| crystal | symmetry | system | method | remark | result | lab value |
|---|---|---|---|---|---|---|
| ordered CdSe0.5Te0.5 | R3m | - | PBEsol | - | single-crystal elastic constant C33 70.54 GPa; single-crystal elastic constant C44 10.60 GPa; Hill-averaged Poisson ratio 0.369; polycrystalline P-wave velocity 3.337 km s⁻¹; polycrystalline transverse sound velocity 1.522 km s⁻¹; Debye temperature (elastic) 161.5 K | - |
| CuGaBTe4 | I-4 | - | PBEsol+D3 | - | electronic DOS in a window of about ±0.2 eV centered on the Fermi energy 0.392 states/eV per atom | - |
| PtHg4 | Im-3m | - | PBEsol | - | heat of formation -0.12 eV atom⁻¹ | formation enthalpy -9.1 kcal/mol |
| Pb2ZrSnO6 | P4/mmm | at 8 GPa | MACE-MPA-0 (machine-learned potential) | - | V/N 13.8 A^3/atom | - |
| PtHgO2 | P21/c | +1% uniaxial strain along [010] | PBEsol | - | E_strain 0.137 meV per atom; uniaxial stress σ (positive in tension) 0.364 GPa | - |
| MoSSe | - | two-dimensional (2D) nanosheet, +1.5% biaxial strain in its plane | LAK | - | theoretical E_gap 1.36 eV | - |
| MgHg2N2 | P-3m1 | - | PET-OMat-S (machine-learned potential) | - | V/N 14.7 A^3/atom | - |
| FeCoNi2 | R-3m | -1.5% biaxial strain in the (0001) plane | SevenNet-l3i5 (machine-learned potential) | - | E_strain 5.176 meV per atom; average of the two in-plane principal stresses (tension taken as positive) -5.418 GPa | - |
| GdGa2AlO6 | Cm | - | SevenNet-l3i5 (machine-learned potential) | without LO-TO splitting | maximum zone-center phonon frequency (no LO-TO splitting) 766 cm-1 | - |
| Ni6AlGe | P4/mmm | - | PBE | - | lattice constant a 3.572 angstrom; cell parameter along the c axis 7.148 angstrom; calculated density 8.223 g/cm^3; average nearest-neighbor distance 2.526 angstrom; minimum first-shell distance around Ge 2.526 angstrom; longest Ge bond length in the first coordination shell 2.527 angstrom | - |
| ordered In0.75Ga0.25Se | I-42m | -0.5% biaxial strain in the (001) plane | CHGNet 0.3.0 (machine-learned potential) | without LO-TO splitting | maximum zone-center phonon frequency (no LO-TO splitting) 190 cm-1 | - |
| Al3Ag | Pm-3m | on the lattice of Pt3Ag | EAM (force field) | - | incompressibility 119 GPa | - |